Calculated properties

r²SCAN run on Na3Dy2(BO3)3 in Amm2 finished: electron density of states mass = 0.54 m_e, effective density of conduction states at 300 K = 9.9e+18 per cm³, distance to the next conduction band = 1.75 eV, hole mass = 2.7 m_e, hole density of states mass = 2.9 m_e, effective density of valence states at 300 K = 1.2e+20 per cm³
r²SCAN+rVV10 run on cesium lithium thallium chloride (Cs2LiTlCl6) in Fm-3m, #225 finished: electron density of states mass = 0.48 m_e, effective density of conduction states at 300 K = 8.3e+18 per cm³, distance to the next conduction band = 4.66 eV, hole mass = 2.4 m_e, hole density of states mass = 8.4 m_e, effective density of valence states at 300 K = 6.1e+20 per cm³